Simulation summary

vapor-phase SiF₂ insertion into a bond of BCl₃ producing BCl₂SiClF₂
functional: PW6B95-D3(BJ)//ωB97X-D3(BJ)
molar reaction enthalpy Δ_rH at T = 298 K: -136.9 kJ/mol

gas-phase dissociation [AlMe2Cl]2 → AlMe2Cl + AlMe2Cl
functional: B2GP-PLYP-D3(BJ)//ωB97X-D3(BJ)
remark: not checked against measurements
bond dissociation energy at 0 K: 1.33 eV

gas-phase dissociative ionization e⁻ + HfF4(NMe3) → HfF3(NMe3)⁺ + F + 2 e⁻
functional: r2SCAN-D4//ωB97X-D3(BJ)
remark: not checked against measurements
minimum energy thermochemically required for the reaction at 0 K: 12.35 eV

gas-phase ion-pair formation e⁻ + TeHMe → TeH⁻ + CH3⁺ + e⁻
functional: r2SCAN-D4//ωB97X-D3(BJ)
remark: not checked against measurements
minimum energy thermochemically required for the reaction at 0 K: 10.19 eV

amorphous Al₂O₃ surface with OH at an areal density of 7.2 nm⁻², surface O atom (bonded to H and 2 Al; donating an H bond to O; 2.6 Å below the adsorbate-free surface's top heavy atom) beside intact adsorbed SiMeCl3, adsorbed at a surface density of 0.90 × 10¹⁴ per cm²
functional: HSE06 ΔSCF on r2SCAN+rVV10 geometries
remark: its lab check passed, but had no case like this; one small patch, and a learned potential made the glass; the surface is metastable, as it has a lower form; at best metastable, as a reacted form is lower; a bond of the surface opens
O 1s BE (vs. E_vac of the adsorbate-free surface, one-point calibration to experiment): 537.78 eV
O 1s binding energy shift relative to the substrate peak: 1.79 eV

slab model of the orthorhombic Pca21 ZrO₂ (001) surface (free-standing, 6 cation layers), 1×2 slab, polar direction c, coverage of 2 OH⁻ (positive face) and 2 H⁺ (negative face) per 53 Å² cell, 1 substitutional Si per cell on the Zr sublattice in the negative face's first cation plane
functional: one-shot HSE06 on r2SCAN+rVV10 orbitals and geometries
remark: not checked against measurements; sensitive to the arrangement of H; the k-mesh can miss a band edge
IE (positive polar face): 7.53 eV
ionization potential of the negatively polarized surface: 7.58 eV
χ (P⁺ surface): 2.22 eV
electron affinity (EA) on the face with negative polarisation charge: 2.27 eV
computed bandgap (counting any surface states): 5.31 eV

epitaxial Al₀.₂₅Ga₀.₇₅N on GaN(0001) with no misfit strain relaxation, N atom (bonded to 1 Al at 1.90 Å and 3 Ga at 1.96 Å; 6.1 Å into the Al0.25Ga0.75N from the interface at the Ga face (0001) of GaN) in a stack
functional: PBEsol ΔSCF on HSE06 geometries
remark: atoms' shifts narrowly missed their lab check; one small model of the interface; the alloy is an ordered stand-in; includes this model's interface dipole
ΔE_B(N 1s) referenced to the average line position inside the GaN: -0.05 eV
initial-state ΔBE(N 1s) vs. mean line in the GaN interior: -0.18 eV
final-state term of ΔE_B(N 1s) relative to the mean line in the GaN interior: 0.13 eV

melt-quenched amorphous InGaZnO₄ (quench rate 270 K/ps), In atom (with a share of the trapped electrons; neighbours O at 2.07, 2.30 and 2.56 Å; H at 2.07 Å; nearest metal In at 2.84 Å; 1.93 Å from the defect) at an O vacancy holding one H (charge -1; as H on metal; the missing O was bonded to 2 In and 1 Zn; nearest metals In at 1.9 Å, In at 2.0 Å, In at 2.6 Å, Ga at 3.2 Å and Ga at 3.3 Å)
functional: LAK ΔSCF on r2SCAN geometries
remark: not checked against measurements; a learned potential made the glass; metals trap two of the electrons, and in HSE06 such forms are almost never as stable as charge +1; includes a lasting rearrangement of the glass; without the cell's charged background, about 0.2 eV higher per unit of positive charge
In 3d BE shift vs. mean In BE of the defect-free film: -0.16 eV

H/Ge(100)-(2×1) with H-Ge-Ge-H dimers, etch step (*Ge)2(*GeH)GeF + HF(g) → (*Ge)(*GeH)GeF2 + *GeH (HF breaking the Ge-Ge back bond), 1.28 nm² supercell
functional: HSE06-D3(BJ)//r2SCAN+rVV10 with a ωB97M-V cluster correction
remark: not checked against measurements
reactant adsorption energy (negative if bound): -0.51 eV
ΔE (separated reactants → product): 0.07 eV

a 3-layer stack of MoSe2 in AbA CaC AbA stacking, sites lettered from the bottom, anions in capitals, doped by two symmetric gates, carriers at 300 K, atoms held fixed
functional: DFT (LDA)
remark: not checked against measurements; rough if the carriers fill a light pocket
Fermi level relative to the valence band maximum at a hole density of 3×10¹³ cm⁻²: -68 meV
Fermi level relative to the valence band maximum at a hole density of 1×10¹³ cm⁻²: -9 meV
Fermi level relative to the valence band maximum at a hole density of 0.3×10¹³ cm⁻²: 31 meV
Fermi level relative to the conduction band minimum at an electron density of 0.3×10¹³ cm⁻²: -67 meV
Fermi level relative to the conduction band minimum at an electron density of 1×10¹³ cm⁻²: -33 meV
Fermi level relative to the conduction band minimum at an electron density of 3×10¹³ cm⁻²: 2 meV

α-quartz SiO₂, S_{O}-Al_{Si} pair, charge state 0, C1 symmetry
functional: PBEsol at r2SCAN's lattice
average Al–O bond length over 3 bonds to the defect Al: 1.715 Å

SiCl4 adsorbed on bare NiSi(010), in the setting Pnma, whose b is the shortest axis, coverage 0.89 per nm², intact
functional: r2SCAN+rVV10
remark: the thin slab distorts; the surface is metastable, as it has a lower form; at best metastable, as a reacted form is lower in r2SCAN+rVV10
surface distortion energy: 0.29 eV
deformation energy of the adsorbate: 4.27 eV
adsorbate-surface interaction energy relative to the deformed fragments: -5.96 eV
nonlocal vdW term of the adsorption energy: -0.57 eV
ΔZPE_ads: -0.01 eV
highest harmonic ν̃ of the adsorbate: 572 1/cm